DFT results

crystal, system, method, remark, quadrupole coupling C_Q of ⁶⁷Zn [MHz]
"a-InGaZnO4 (low density, 4.75 g/cc)", "Zn atom (bonded to 4 O at 1.88 to 2.05 Å), undefected host, quenched structure no. 4", r2SCAN with semicore states, such values missed their lab check; a learned potential made the glass, -16.5